WC predicts that a neutral cadmium vacancy defect in SnCdRh2 in Fm-3m (32-atom host supercell) (remark: doubtful) has a D(E) averaged from about 0.4 eV below to about 0.4 eV above EF of 0.410 states/eV per atom.
DFT-PBEsol predicts that GaAu2Li4As in R3m has a D(E) averaged from about 0.4 eV below to about 0.4 eV above EF of 0.232 states/eV per atom.
DFT-PBEsol predicts that Al12W in Im-3 has a D(E) averaged from about 0.4 eV below to about 0.4 eV above EF of 0.331 states/eV per atom.
vdW-DF-cx gives In2CuO4 in I41/amd a D(E) averaged from about 0.4 eV below to about 0.4 eV above EF of 0.578 states/eV per atom, a spin polarization P close to the Fermi level of -54.30 % and a maximum atom-resolved spin moment of 0.549 μ_B.
DFT-PBEsol predicts that a neutral aluminum vacancy defect in ordered Ga0.5Al0.5 in C2/m (36-atom host supercell) has a D(E) averaged from about 0.4 eV below to about 0.4 eV above EF of 0.396 states/eV per atom.
DFT (LDA) predicts that Nb2Ta2ZrHfN6 in Cm has a D(E) averaged from about 0.4 eV below to about 0.4 eV above EF of 0.325 states/eV per atom.
DFT (LDA) gives fluorine substituting for oxygen in rutile-type rhodium dioxide (doped with 25% fluorine) (remark: doubtful: the average over energy may be far from the value at the Fermi level itself, and can even change the other way) a D(E) averaged from about 0.4 eV below to about 0.4 eV above EF of 0.583 states/eV per atom.
DFT-PBEsol predicts that a neutral barium vacancy defect in Cu3LaBa2O6 in P4/mmm (24-atom host supercell) has a D(E) averaged from about 0.4 eV below to about 0.4 eV above EF of 0.514 states/eV per atom.